Compound & Space group & Method & Result \\
\hline
O$_3$ScTi & No. 167 & DFT-PBEsol & D(E) averaged from about 0.2 eV below to about 0.2 eV above E$_F$ 0.447 states/eV per atom; spin polarization near the Fermi level 73.64 %; largest atomic spin magnetic moment 0.539 Bohr magnetons \\
C$_2$CdInLa$_6$ & No. 123 & DFT-PBE & D(E) averaged from about 0.2 eV below to about 0.2 eV above E$_F$ 0.922 states/eV per atom \\